Computed values

Gd-doped polar orthorhombic HfO<sub>2</sub> (Pca2₁) with Gd on 6.25% of cation sites and charge-compensating vacancies on 1.56% of O sites, ε = +1% (biaxial), (001) film, Hf<sub>30</sub>Gd<sub>2</sub>O<sub>63</sub> SQS supercell, uniform P reversal, oxygen moving across the cation planes via a Pbcm structure by PBEsol (remark: not checked against measurements) -> switching barrier 163.9 meV per formula unit, energy of the reversed state relative to the start, with the dopants left in place 3.7 meV per formula unit, spontaneous polarization (half the charge switched along c) 67.8 μC/cm²
(Zn, Si)-codoped w-GaN with Zn on 8.33% and Si on 8.33% of cation sites, (0001) thin film, -2% epitaxial strain, one Ga<sub>40</sub>Zn<sub>4</sub>Si<sub>4</sub>N<sub>48</sub> SQS supercell, lowest unconstrained path found for ferroelectric switching of 48 f.u. by r²SCAN+rVV10 (remark: not checked against measurements) -> switching barrier 118.0 meV per formula unit
Lu-doped polar orthorhombic HfO<sub>2</sub> (Pca2₁) with Lu on 6.25% of cation sites and charge-compensating vacancies on 1.56% of O sites, (001) film, 0% biaxial strain, Hf<sub>30</sub>Lu<sub>2</sub>O<sub>63</sub> SQS cell, homogeneous polarization switching via the tetragonal phase by r²SCAN+rVV10 (remark: not checked against measurements) -> switching barrier 70.1 meV per formula unit, energy of the reversed state relative to the start, with the dopants left in place 11.7 meV per formula unit, spontaneous polarization (half the charge switched along c) 49.8 μC/cm²
O-doped wurtzite Al<sub>0.75</sub>Sc<sub>0.25</sub>N with O on 6.25% of anion sites and charge-compensating vacancies on 2.08% of cation sites, (0001) thin film, +3% epitaxial strain, one Al<sub>35</sub>Sc<sub>12</sub>N<sub>45</sub>O<sub>3</sub> SQS supercell, lowest unconstrained path found for ferroelectric switching of 48 f.u. by r²SCAN+rVV10 (remark: not checked against measurements) -> switching barrier 52.2 meV per formula unit
cation-codoped polar orthorhombic ZrO<sub>2</sub> containing Sr (3.12% of cation sites) and W (3.12% of cation sites), σ = 0, one Zr<sub>30</sub>SrWO<sub>64</sub> SQS supercell, coherent polarization reversal with polar/spacer layer exchange by HSE06 on r²SCAN+rVV10 geometries (remark: not checked against measurements) -> switching barrier 27.8 meV per formula unit
polar orthorhombic (Pca21) HfO2 with Mg on 6.25% of the cation sites and W on 6.25% of the cation sites, stress-free, one quasi-random Hf28Mg2W2O64 cell, lowest unconstrained path found for polarization reversal in 32 formula units by PBEsol (remark: not checked against measurements) -> switching barrier 46.8 meV per formula unit
polar orthorhombic (Pca21) ZrO2 with Al on 12.5% of the cation sites and compensating vacancies on 3.12% of the O sites, with the dopants filling adjacent cation planes in turn, normal to the polar phase's b axis, stress-free, Zr28Al4O62 cell, lowest unconstrained path found for polarization reversal in 32 formula units by r2SCAN (remark: not checked against measurements; the polar phase is strongly distorted) -> switching barrier 86.0 meV per formula unit
Pca2₁ ZrO<sub>2</sub>, (101) film, 0% biaxial strain, homogeneous switching via Pbcm with O crossing the cation planes by LDA (remark: not checked against measurements) -> switching barrier 137.5 meV per formula unit, spontaneous polarization (half the charge switched along c) 66.1 μC/cm²
cation-codoped polar orthorhombic HfO<sub>2</sub> containing La (6.25% of cation sites) and Nb (6.25% of cation sites), (001) thin film, -2% epitaxial strain, one Hf<sub>28</sub>La<sub>2</sub>Nb<sub>2</sub>O<sub>64</sub> SQS supercell, lowest unconstrained path found for ferroelectric switching of 32 f.u. by r²SCAN+rVV10 (remark: not checked against measurements) -> switching barrier 32.1 meV per formula unit
Sr-doped polar orthorhombic ZrO<sub>2</sub> (Pca2₁) with Sr on 6.25% of cation sites and charge-compensating vacancies on 3.12% of O sites, (001) thin film, +2% epitaxial strain, one Zr<sub>30</sub>Sr<sub>2</sub>O<sub>62</sub> SQS supercell, lowest unconstrained path found for ferroelectric switching of 32 f.u. by HSE06 on r²SCAN+rVV10 geometries (remark: not checked against measurements) -> switching barrier 39.0 meV per formula unit
(Be, Si)-codoped w-GaN with Be on 25% and Si on 25% of cation sites, 0 GPa, one Ga<sub>24</sub>Be<sub>12</sub>Si<sub>12</sub>N<sub>48</sub> quasirandom supercell, lowest of the unconstrained ferroelectric switching paths found, 48 formula units by HSE06 on r²SCAN+rVV10 geometries (remark: not checked against measurements) -> switching barrier 88.8 meV per formula unit
Eu-doped polar orthorhombic ZrO<sub>2</sub> (Pca2₁) with Eu on 6.25% of cation sites and charge-compensating vacancies on 1.56% of O sites, zero stress, single Zr<sub>30</sub>Eu<sub>2</sub>O<sub>63</sub> SQS, homogeneous polarization switching via Pbcm, O ions crossing the cation planes by r2SCAN (remark: not checked against measurements) -> switching barrier 156.2 meV per formula unit, energy of the reversed state relative to the start, with the dopants left in place 17.4 meV per formula unit, spontaneous polarization (half the charge switched along c) 68.8 μC/cm²
polar orthorhombic (Pca21) ZrO2 with Ca on 3.12% of the cation sites and Nb on 6.25% of the cation sites, stress-free, one quasi-random Zr29Nb2CaO64 cell, uniform polarization reversal with the polar and spacer layers swapping roles by r²SCAN+rVV10 (remark: not checked against measurements; the band's highest image may be no saddle; another path to the same state is lower) -> switching barrier 100.9 meV per formula unit
HfO<sub>2</sub> in the polar orthorhombic Pca2_1 structure with S substituted on 1.56% of the anion sites, uniform P → −P switching, polar ↔ spacer layer conversion, unstressed Hf<sub>32</sub>O<sub>63</sub>S cell by r²SCAN+rVV10 (remark: not checked against measurements) -> switching barrier 84.2 meV per formula unit, energy of the reversed state relative to the start, with the dopants left in place 23.6 meV per formula unit, spontaneous polarization (half the charge switched along c) 53.5 μC/cm²
polar orthorhombic (Pca21) HfO2 with Sc on 12.5% of the cation sites and Mo on 6.25% of the cation sites, stress-free, one quasi-random Hf26Sc4Mo2O64 cell, uniform polarization reversal with oxygen crossing the cation planes, through Pbcm by r2SCAN (remark: not checked against measurements) -> switching barrier 187.0 meV per formula unit, energy of the reversed state relative to the start, with the dopants left in place 0.3 meV per formula unit, spontaneous polarization (half the charge switched along c) 73.6 μC/cm²
wurtzite Al0.75Sc0.25N with Zr on 6.25% of the cation sites and compensating vacancies on 2.08% of the cation sites, (0001) film at -2% biaxial strain, one quasi-random Al32Sc12Zr3N48 cell, uniform polarization reversal through the layered hexagonal structure by r²SCAN+rVV10 (remark: not checked against measurements) -> switching barrier 322.9 meV per formula unit, energy of the reversed state relative to the start, with the dopants left in place 9.9 meV per formula unit, spontaneous polarization (half the charge switched along c) 114.8 μC/cm²
La-doped polar orthorhombic ZrO<sub>2</sub> (Pca2₁) with La on 6.25% of cation sites and charge-compensating vacancies on 1.56% of O sites, (001) thin film, +1% epitaxial strain, one Zr<sub>30</sub>La<sub>2</sub>O<sub>63</sub> SQS supercell, lowest unconstrained path found for ferroelectric switching of 32 f.u. by r2SCAN (remark: not checked against measurements) -> switching barrier 13.9 meV per formula unit
polar orthorhombic (Pca21) HfO2 with Ti on 12.5% of the cation sites, (111) film at -2% biaxial strain, one quasi-random Hf28Ti4O64 cell, uniform polarization reversal with the polar and spacer layers swapping roles by LDA (remark: not checked against measurements) -> switching barrier 65.2 meV per formula unit, energy of the reversed state relative to the start, with the dopants left in place -0.6 meV per formula unit, spontaneous polarization (half the charge switched along c) 63.5 μC/cm²
Be-doped polar orthorhombic Hf<sub>0.5</sub>Zr<sub>0.5</sub>O<sub>2</sub> (Pca2₁) with Be on 3.12% of cation sites and charge-compensating vacancies on 1.56% of O sites, (111) film, +2% biaxial strain, Zr<sub>16</sub>Hf<sub>15</sub>BeO<sub>63</sub> SQS cell, homogeneous polarization switching via the tetragonal phase by LDA (remark: not checked against measurements) -> switching barrier 30.0 meV per formula unit, energy of the reversed state relative to the start, with the dopants left in place 24.2 meV per formula unit, spontaneous polarization (half the charge switched along c) 42.2 μC/cm²
(Ca, Hf)-codoped w-AlN with Ca on 16.7% and Hf on 16.7% of cation sites, (0001) thin film, -2% epitaxial strain, one Al<sub>32</sub>Ca<sub>8</sub>Hf<sub>8</sub>N<sub>48</sub> SQS supercell, lowest unconstrained path found for ferroelectric switching of 48 f.u. by LDA (remark: not checked against measurements) -> switching barrier 40.2 meV per formula unit
polar orthorhombic (Pca21) HfO2 with Al on 3.12% of the cation sites and H on 1.56% of the anion sites, stress-free, one quasi-random Hf31AlO63H cell, uniform polarization reversal with the polar and spacer layers swapping roles by LDA (remark: not checked against measurements; another path to the same state is lower) -> switching barrier 134.1 meV per formula unit
Sc/F co-substituted polar orthorhombic Hf<sub>0.5</sub>Zr<sub>0.5</sub>O<sub>2</sub>, Sc at 3.12% of the cation sublattice and F at 1.56% of the anion sublattice, σ = 0, one Zr<sub>16</sub>Hf<sub>15</sub>ScO<sub>63</sub>F SQS supercell, coherent polarization reversal with polar/spacer layer exchange by r2SCAN (remark: not checked against measurements; another path to the same state is lower) -> switching barrier 75.3 meV per formula unit
Ca,O-codoped wurtzite Al<sub>0.75</sub>Sc<sub>0.25</sub>N with 4.17% of the cation sites occupied by Ca and 4.17% of the anion sites by O, σ = 0, Al<sub>34</sub>Sc<sub>12</sub>Ca<sub>2</sub>N<sub>46</sub>O<sub>2</sub> SQS (one configuration), homogeneous P reversal, wurtzite → h-BN-like → inverted wurtzite by r2SCAN (remark: not checked against measurements) -> switching barrier 135.8 meV per formula unit, energy of the reversed state relative to the start, with the dopants left in place 12.4 meV per formula unit, spontaneous polarization (half the charge switched along c) 111.4 μC/cm²
(Ca, Hf)-codoped w-AlN with Ca on 8.33% and Hf on 8.33% of cation sites, (0001) thin film, +3% epitaxial strain, one Al<sub>40</sub>Ca<sub>4</sub>Hf<sub>4</sub>N<sub>48</sub> SQS supercell, lowest unconstrained path found for ferroelectric switching of 48 f.u. by HSE06 on r²SCAN+rVV10 geometries (remark: not checked against measurements) -> switching barrier 57.8 meV per formula unit